W substituting for Al at the Σ5 (210)[001] symmetric tilt grain boundary in L12 Al3Sc, substituting on the most compressed Al site, one solute atom per 1.12 nm² by r2SCAN (remark: not checked against measurements) → segregation energy relative to a substitutional site in bulk Al3Sc (negative = favorable segregation) -0.49 eV